According to rev-vdW-DF2, tin ad-atom on a single freestanding sheet of 2H-phase WSe2 (remark: such values missed their lab check) has a transition level above valence band (+2/+1) of -0.48 eV, a transition level below conduction band (+2/+1) of 2.08 eV, a transition level relative to the vacuum level (+2/+1) of -5.79 eV, a transition level above valence band (+1/0) of 0.45 eV, a transition level below conduction band (+1/0) of 1.15 eV and a transition level relative to the vacuum level (+1/0) of -4.87 eV.
At the r2SCAN+rVV10 with HSE06 band edges + a hydrogenic model with r2SCAN's band mass level, Li replacing Ge (Li(Ge)) in orthorhombic GeSe (remark: this method missed its lab check) shows a transition level above valence band (0/-1) of 0.04 eV and a transition level below conduction band (0/-1) of 1.31 eV.
At the DD-r2SCAN level, the P–vacancy complex (P(Si)–V(C)) in zinc-blende SiC (charge-state-specific ground-state geometry) (remark: not checked against measurements) shows a transition level above valence band (+2/+1) of 1.28 eV, a pressure coefficient of the transition level's height above the valence band (+2/+1) of -4 meV/GPa and a pressure coefficient of the transition level's depth below the conduction band (+2/+1) of 2 meV/GPa.
According to r2SCAN+rVV10+SOC, free-standing 1T-ZrSe2 monolayer with As at the Se site (remark: depends on the cell's size; one charge is never the lowest in HSE06 (negative U); such values missed their lab check) has a transition level above valence band (+1/0) of -0.39 eV, a transition level below conduction band (+1/0) of 1.08 eV and a transition level relative to the vacuum level (+1/0) of -6.22 eV.
According to r2SCAN+rVV10+SOC, 2H-MoSe2 (monolayer, free-standing), defect: CO_Se (remark: such values missed their lab check) has a transition level above valence band (+1/0) of -0.28 eV, a transition level below conduction band (+1/0) of 1.74 eV, a transition level relative to the vacuum level (+1/0) of -5.76 eV, a transition level above valence band (0/-1) of 0.91 eV, a transition level below conduction band (0/-1) of 0.55 eV and a transition level relative to the vacuum level (0/-1) of -4.57 eV.
At the DFT (r2SCAN) level, an added Cu atom in a-Al3O3N (cell average, taking the minimum-energy configuration from each cell) (remark: not checked against measurements; a learned potential made the glass; charge or spin leaves the guest in some cells) shows a transition level above valence band (+2/+1) of 0.69 eV.
According to hybrid DFT (HSE06), Ta on Zn's site in ZnTe (F-43m) (remark: spin-orbit coupling matters here, and is left out; less sure for a partly filled d or f shell; a charge may not be stable) has a transition level above valence band (+2/+1) of 0.19 eV and a transition level below conduction band (+2/+1) of 2.13 eV.
According to DD-RSH-CAM, interstitial Pd in alpha-Al2O3 (R-3c) (remark: a lower state may be missing; less sure for a partly filled d or f shell; the host's gap may be too wide; this method missed its lab check) has a transition level above valence band (+2/+1) of 4.82 eV, a transition level below conduction band (+2/+1) of 5.16 eV, a transition level above valence band (+1/0) of 5.73 eV, a transition level below conduction band (+1/0) of 4.25 eV, a transition level above valence band (0/-2) of 8.28 eV and a transition level below conduction band (0/-2) of 1.70 eV.
According to r2SCAN+rVV10+SOC, isolated Hf adatom on an unsupported 1T-HfSe2 monolayer (remark: such values missed their lab check) has a transition level above valence band (0/-1) of 0.75 eV, a transition level below conduction band (0/-1) of 0.03 eV and a transition level relative to the vacuum level (0/-1) of -4.96 eV.
At the HSE06 on r2SCAN geometries level, an added Cu atom in a-GeSe2 (cell average, taking the minimum-energy configuration from each cell) (remark: not checked against measurements; a learned potential made the glass; the guest binds to a flaw of the glass in some cells; a charge between them is left out, as it didn't stay on the guest) shows a transition level above valence band (+1/-1) of 0.87 eV.
According to DD-RSH-CAM, B replacing N (B(N)) in wurtzite GaN (P6_3mc) has a transition level above valence band (+4/0) of 1.75 eV, a transition level below conduction band (+4/0) of 1.89 eV, a transition level above valence band (0/-1) of 2.16 eV, a transition level below conduction band (0/-1) of 1.47 eV, a transition level above valence band (-1/-2) of 2.82 eV and a transition level below conduction band (-1/-2) of 0.81 eV.
According to r2SCAN with HSE06 band edges, Hf replacing Cu (Hf(Cu)) in cuprite (Cu2O) (remark: spin-orbit coupling matters here, and is left out; less sure for a partly filled d or f shell; an unsure finite-size correction) has a transition level above valence band (+3/+1) of 0.62 eV and a transition level below conduction band (+3/+1) of 1.42 eV.